At the RPBE level, a freestanding sheet of S2V (in the TaS2 lattice) shows a magnetization M of 0.33 μB/atom.
According to MS2, a freestanding sheet of AsNiS3 (in the NiPS3 lattice) has a magnetization M of 0.40 μB/atom.